tetragonal ZrRhCu₂ (I4/mmm), (110) face by r²SCAN+rVV10 → workfunction 4.57 eV